The Ti_Co-N_i pair in cobalt metal in Fm-3m (separated by 1.93 Å, 4 host atoms adjacent to both, 5 Co around N, 108-site supercell) was studied in r2SCAN, where its magnetic moment of Ti equals 0.42 μB and its magnetic moment of N equals 0.02 μB.